Simulation summary

r2SCAN run on hexagonal germanium dioxide, point defect Ti_i, most stable configuration on the diffusion path (remark: a rival form or path lies close; not checked against measurements) finished: relaxation volume (charge +4, Fermi level at the valence band top) = -23.1 Å³, relaxation volume (charge +4, Fermi level at the conduction band bottom) = 3.6 Å³